DFT results

Within ωB97X-D3(BJ), gaseous Si(OH)3(OEt)⁺ (doublet, cation of: ethoxytrihydroxysilane) is found to have a min. Si-O distance (centre to ligand) of 1.594 angstrom, a longest Si–O distance from the central atom to a ligand of 1.772 angstrom, a smallest angle subtended at silicon by two bonded oxygen atoms of 100 degrees and a max. bond angle O-Si-O of 120 degrees.

Within ωB97X-D3(BJ), gaseous Si(OH)(OEt)3⁺ (doublet, cation of: triethoxy(hydroxy)silane) is found to have a min. Si-O distance (centre to ligand) of 1.593 angstrom, a longest Si–O distance from the central atom to a ligand of 1.781 angstrom, a smallest angle subtended at silicon by two bonded oxygen atoms of 101 degrees and a max. bond angle O-Si-O of 120 degrees.